First-principles data

Q: What does r2SCAN+rVV10//rev-vdW-DF2 give for CH3CHOH(ads) on Mo(110) with an initial EtCp coverage of 2.3 per nm² (in-plane cell area 1.75 nm²) (remark: the same calculation in rev-vdW-DF2 missed its lab check on clean surfaces; the clean surface's cell may differ in width)?
A: The ΔE_ads relative to the clean surface (positive = weaker adsorption) is 0.41 eV.